| compound | space group | theory | result | experiment |
|---|---|---|---|---|
| P1 S2 Sc2 Tl1 | P-3m1, trigonal | rev-vdW-DF2 | mass density 5.03 g cm⁻³; signed distance to the hull of all other phases (positive above) 11 meV atom⁻¹ | - |
| B4 Mo2 Ti1 | Immm, orthorhombic | r²SCAN | mass density 7.06 g cm⁻³; signed distance to the hull of all other phases (positive above) 25 meV atom⁻¹; E_coh per atom 6.57 eV per atom; DOS at E_F 0.36 per eV per atom | - |
| Br1 Cl2 Cr2 I1 | Pm, monoclinic | r2SCAN+rVV10 | mass density 3.96 g cm⁻³; signed distance to the hull of all other phases (positive above) 29 meV atom⁻¹; E_coh per atom 3.27 eV per atom | - |
| marcasite-type RuSb2 | - | r2SCAN+rVV10 | mass density 8.97 g cm⁻³; signed distance to the hull of all other phases (positive above) -153 meV atom⁻¹; E_coh per atom 4.39 eV per atom | density 9.18 g/cm³ (loellingite, 298 K) |
| elpasolite Cs2NaBiCl6 | - | vdW-DF3-opt2 | mass density 3.77 g cm⁻³; signed distance to the hull of all other phases (positive above) -7 meV atom⁻¹ | - |
| Cu3Au-type La3In | Pm-3m, cubic | PBEsol | mass density 7.21 g cm⁻³; DOS at E_F 1.50 per eV per atom | - |
| Ag1 Au1 Cd2 | Fm-3m, cubic | PBE | mass density 11.35 g cm⁻³; signed distance to the hull of all other phases (positive above) -1 meV atom⁻¹; E_coh per atom 1.91 eV per atom; DOS at E_F 0.26 per eV per atom | - |
| CsAu(IO3)4 | C2 | PBEsol | mass density 5.58 g cm⁻³ | - |
| In4 Ir4 Sc1 | R-3m, rhombohedral | LDA | mass density 13.42 g cm⁻³; DOS at E_F 0.37 per eV per atom | - |
| delafossite CuAlO2 | R-3m, rhombohedral | r²SCAN | mass density 5.14 g cm⁻³; signed distance to the hull of all other phases (positive above) -30 meV atom⁻¹; E_coh per atom 5.58 eV per atom | density 5.104 g/cm³ (rhombohedral, X-ray) |
| C4 Ti3 W1 | Pm-3m, cubic | r²SCAN | mass density 7.71 g cm⁻³; signed distance to the hull of all other phases (positive above) 19 meV atom⁻¹; E_coh per atom 7.34 eV per atom; DOS at E_F 0.30 per eV per atom | - |
| Cu8Sn2S9 | P1 | r²SCAN | mass density 4.83 g cm⁻³; E_coh per atom 3.76 eV per atom; DOS at E_F 0.44 per eV per atom | - |
| Rh2 Sc1 Te4 | C2/m, monoclinic | r²SCAN | mass density 7.27 g cm⁻³; signed distance to the hull of all other phases (positive above) 67 meV atom⁻¹; E_coh per atom 4.16 eV per atom; DOS at E_F 0.74 per eV per atom | - |
| B4 Er1 Ir4 | P42/nmc, tetragonal | r²SCAN | mass density 15.26 g cm⁻³; signed distance to the hull of all other phases (positive above) 56 meV atom⁻¹; DOS at E_F 0.37 per eV per atom | - |
| LaSnI | C2/m | r2SCAN+rVV10 | mass density 5.76 g cm⁻³; signed distance to the hull of all other phases (positive above) 137 meV atom⁻¹; E_coh per atom 4.21 eV per atom; DOS at E_F 0.35 per eV per atom | - |
| Cu1 Se1 | P-3m1, trigonal | r²SCAN | mass density 5.77 g cm⁻³; signed distance to the hull of all other phases (positive above) 54 meV atom⁻¹; E_coh per atom 3.35 eV per atom; DOS at E_F 0.75 per eV per atom | Cu1 Se1 (P63/mmc): cohesive energy 603 kJ/mol (heats of formation); Cu1 Se1 (klockmannite, P63/mmc): density 5.99 g/cm³ (natural mineral) |
| Li1 Ru3 Si3 Ti2 | Amm2, orthorhombic | PBEsol | mass density 6.70 g cm⁻³; DOS at E_F 0.38 per eV per atom | - |
| Cl9 Cs3 Sb2 | R3m, rhombohedral | r2SCAN+rVV10 | mass density 3.63 g cm⁻³; signed distance to the hull of all other phases (positive above) 11 meV atom⁻¹; E_coh per atom 3.12 eV per atom | - |
| La2Rh3Ga | R-3m | r2SCAN+rVV10 | mass density 9.67 g cm⁻³; signed distance to the hull of all other phases (positive above) -60 meV atom⁻¹; E_coh per atom 5.69 eV per atom; DOS at E_F 0.38 per eV per atom | - |
| ScCoSn | Pnma | r²SCAN | mass density 6.65 g cm⁻³; signed distance to the hull of all other phases (positive above) 22 meV atom⁻¹; E_coh per atom 4.46 eV per atom | - |
| Pd1 Tl2 | I4/mcm, tetragonal | PBE | mass density 12.22 g cm⁻³; signed distance to the hull of all other phases (positive above) -4 meV atom⁻¹; E_coh per atom 2.71 eV per atom; DOS at E_F 0.43 per eV per atom | - |
| Li2PbF6 | R-3 | r2SCAN+rVV10 | mass density 5.17 g cm⁻³; signed distance to the hull of all other phases (positive above) 106 meV atom⁻¹; E_coh per atom 3.86 eV per atom | - |
| Ba6 O12 Te1 | R-3, rhombohedral | r²SCAN | mass density 5.44 g cm⁻³; signed distance to the hull of all other phases (positive above) 149 meV atom⁻¹; E_coh per atom 4.71 eV per atom | - |
| Al1 Cs1 O2 | Fd-3m, cubic | r²SCAN | mass density 4.75 g cm⁻³; signed distance to the hull of all other phases (positive above) -175 meV atom⁻¹; E_coh per atom 5.26 eV per atom | - |